First-principles data

At the HSE level, the Sc-Cu-Ag compound ScCuAg$_{2}$ (space group P4mm, tetragonal) shows an energy of formation of -0.1 eV/atom.
According to r²SCAN, the In-Sn compound In$_{2}$Sn (space group C2/m, monoclinic) has an energy of formation of 0.1 eV/atom.
At the optB88-vdW level, the Mn-Fe-Ni compound Mn$_{2}$FeNi$_{9}$ (space group P$\bar{3}$m1, trigonal) shows a density of states within about 0.4 eV of the Fermi level of 0.959 states/eV per atom, a spin polarisation near the Fermi level of -7.96 % and a largest spin moment on one atom of 3.248 μB.
According to r²SCAN, the Mn-Fe-Al compound Mn$_{5}$FeAl$_{3}$ (space group Fmm2, orthorhombic) (remark: doubtful: a missing or small moment may come from starting with too little spin, or none) has a density of states within about 0.4 eV of the Fermi level of 0.793 states/eV per atom, a shear modulus (Hill average) of 139.3 GPa, a Young's modulus (Hill average) of 346.2 GPa, a highest zone-centre vibration of the computed cell of 393.2 cm⁻¹ and an energy of mixing from Mn2Al and Fe2Al in the I4/mmm structure of 68.13 meV/atom.
According to r²SCAN, cubic antiperovskite Fe$_{3}$ZnC has a density of states within about 0.4 eV of the Fermi level of 0.786 states/eV per atom, a spin polarisation near the Fermi level of -59.18 % and a largest spin moment on one atom of 2.397 μB.
According to r²SCAN, Ca$_{2}$SnGeP$_{4}$ (space group I$\bar{4}$, tetragonal) (remark: without LO-TO splitting) has a top optical phonon of 381 cm-1.
At the r2SCAN+rVV10 level, Cd$_{5}$NiO$_{6}$ (cadmium nickel oxide) (space group C2/m, monoclinic) shows a net moment of 0.2 μB/atom.
At the r²SCAN level, AgGaSTe (space group I2$_{1}$2$_{1}$2$_{1}$, orthorhombic) shows an energy of formation of -0.5 eV/atom.